{"compound": "pristine (100) face of MgO", "system": "ordered monolayer of the phosphonic acid C10H6F17O3P (R-PO(OH)2 → RPO3H* + H*, R = 1H,1H,2H,2H-perfluorodecyl, H* on a surface anion)", "method": "rev-vdW-DF2", "remark": "not checked against measurements; a small difference, which magnifies errors; at one density or more, protons moved, so the layer isn't quite the equation's product; at one density or more, the molecules pull a cation off the surface, and may etch it", "differential reaction energy per molecule from 3.25 to 3.79 molecules/nm² (negative = favorable) [eV]": -4.4}
{"compound": "bare rutile TiO2(110)", "system": "ordered monolayer of the amine C18H39N (R-NH2 → RNH2*, R = octadecyl)", "method": "optB88-vdW on rev-vdW-DF2 geometries", "remark": "not checked against measurements; sensitive to the slab's thickness; a small difference, which magnifies errors; at one density or more, not every molecule is bonded to the surface", "differential reaction energy per molecule from 3.49 to 5.23 molecules/nm² (negative = favorable) [eV]": -2.7}
{"compound": "bare (-111) surface of the monoclinic polymorph of ZrO₂", "system": "ordered monolayer of the thiol C11H25NS (R-SH → RS* + H*, R = 11-aminoundecyl, H* on a surface anion)", "method": "rev-vdW-DF2", "remark": "not checked against measurements; a small difference, which magnifies errors; at one density or more, protons moved, so the layer isn't quite the equation's product", "differential reaction energy per molecule from 2.25 to 4.51 molecules/nm² (negative = favorable) [eV]": -1.7}
{"compound": "adsorbate-free Ag(111) surface", "system": "ordered monolayer of the carboxylic acid C3H6O2 (R-COOH → RCOO* + ½ H2, R = ethyl)", "method": "r²SCAN+rVV10 on rev-vdW-DF2 geometries", "remark": "not checked against measurements; a small difference, which magnifies errors", "differential reaction energy per molecule from 3.97 to 4.63 molecules/nm² (negative = favorable) [eV]": -0.3, "differential reaction energy per molecule from 4.63 to 5.56 molecules/nm² (negative = favorable) [eV]": -0.9}
{"compound": "bare hexagonal La2O3(0001)", "system": "ordered monolayer of the carboxylic acid C13H26O2 (R-COOH → RCOO* + H*, R = dodecyl, H* on a surface anion)", "method": "rev-vdW-DF2", "remark": "not checked against measurements; a small difference, which magnifies errors; at one density or more, includes a rearrangement of the surface", "differential reaction energy per molecule from 2.99 to 3.74 molecules/nm² (negative = favorable) [eV]": -3.3, "differential reaction energy per molecule from 3.74 to 4.99 molecules/nm² (negative = favorable) [eV]": -1.3}
{"compound": "clean rutile SnO₂(110)", "system": "ordered monolayer of the thiol C11H22S (R-SH → RS* + H*, R = undec-10-enyl, H* on a surface anion)", "method": "rev-vdW-DF2", "remark": "not checked against measurements; sensitive to the slab's thickness; a small difference, which magnifies errors", "differential reaction energy per molecule from 2.33 to 3.11 molecules/nm² (negative = favorable) [eV]": -2.2, "differential reaction energy per molecule from 3.11 to 4.66 molecules/nm² (negative = favorable) [eV]": -0.9}
{"compound": "adsorbate-free Ta(110) surface", "system": "ordered monolayer of the alkyne C20H38 (R-C≡CH → RCC* + ½ H2, R = octadecyl)", "method": "r²SCAN+rVV10 on rev-vdW-DF2 geometries", "remark": "not checked against measurements; a small difference, which magnifies errors", "differential reaction energy per molecule from 3.72 to 4.35 molecules/nm² (negative = favorable) [eV]": -5.6, "differential reaction energy per molecule from 4.35 to 5.21 molecules/nm² (negative = favorable) [eV]": -5.3}
{"compound": "bare tetragonal SrTiO3(001), TiO2-ended", "system": "ordered monolayer of the thiol C12H26S (R-SH → RS* + H*, R = dodecyl, H* on a surface anion)", "method": "rev-vdW-DF2", "remark": "not checked against measurements; a small difference, which magnifies errors; at one density or more, protons moved, so the layer isn't quite the equation's product", "differential reaction energy per molecule from 3.30 to 4.95 molecules/nm² (negative = favorable) [eV]": -2.1}